Simulation summary

Crystal  Space group  System  Method  E_form [eV/atom]  experimental value
SrEuCrNbO₆  No. 216  -  DFT (r2SCAN)  -3.07  -
SnS₂O₇  No. 5  -  DFT (PBE)  -1.24  -
LaCuO₂  No. 129  -  DFT (r2SCAN)  -2.16  -
Cs2CuBeF6  R-3m  -  DFT (r2SCAN)  -2.75  -
TbPd₂Si₂  No. 139  -  DFT (PBE)  -0.94  -
NaLi4F5  C2/m  -  hybrid DFT (HSE06)  -2.98  -
LiLaNb2O7  I-4m2  -  DFT (r2SCAN)  -3.08  -
BeMn(BO₃)₂  No. 148  -  r²SCAN+U  -2.32  -
KRh2Sb2  I4/mmm  -  DFT (r2SCAN)  -0.56  -
BaCaAs  I4/mmm  -  r²SCAN+rVV10  -1.18  -
NaAuF₆  No. 225  -  DFT (r2SCAN)  -1.60  -
TaNb2Br7  I4/mmm  no spin  r²SCAN+D4  -1.04  -
Li2MnF4  Pc  -  DFT (PBE)  -2.63  -
Nb2Co3Ni  P63/mmc  -  DFT (r2SCAN)  -0.11  -
Nb₂Pd₂In  No. 127  -  DFT (r2SCAN)  -0.18  -
sodium fluoroberyllate  No. 227  -  DFT (r2SCAN)  -3.19  -
CuCo4O5  P-1  -  r²SCAN+U  -1.12  -
BiSnBr2  P21/m  -  r²SCAN+rVV10  -0.58  -
Sr₂MnSiO₆  No. 11  -  r²SCAN+U  -2.89  -
SrCu₃  No. 166  ISPIN = 1  DFT (r2SCAN)  -0.06  -
bismuth orthovanadate  No. 11  -  DFT (PBE)  -1.88  -
KNaIn2Po4  P4/mcc  -  r²SCAN+rVV10  -0.63  -
Li₄NiFeO₆  No. 5  -  r²SCAN+U  -1.72  -
LaNi₂Sn₂  No. 139  -  DFT (r2SCAN)  -0.54  -
CsCoCrSe2  I-4m2  -  DFT (r2SCAN)  -0.74  -
iron diantimonide  No. 58  ISPIN = 1  r²SCAN+rVV10  0.11  FeSb2 (Pnnm): formation enthalpy -15.1 kJ/mol (298 K)
Ta₂Ir  No. 140  -  DFT (PBE)  -0.42  -
ordered La₂Br₀.₅Cl₂.₅  No. 8  -  HSEsol  -2.09  -
Ba₂CuNbO₆  No. 139  -  DFT (r2SCAN)  -2.51  -
KAgS  P4/nmm  -  HSEsol  -0.73  -
Hg₂AuTe₂Cl  No. 5  -  r²SCAN+rVV10  -0.25  -
CdZn₂V₆O₁₂  No. 82  -  r²SCAN+U  -2.29  -